r²SCAN+U predicts that the (101) surface of Mg2MoO4 (P4122) has a surface energy γ of 1.61 J m-2.

r²SCAN+rVV10 gives Bi$_3$AsTe$_3$(102) surface (P2$_1$/m) a surface energy γ of 0.30 J m-2.

r²SCAN predicts that Ti$_6$PtSb(321) surface (Pm$\bar{3}$) has a surface energy γ of 1.99 J m-2.

r²SCAN predicts that the (110) surface of Ti3Cu3O (Fd-3m) has a surface energy γ of 1.96 J m-2.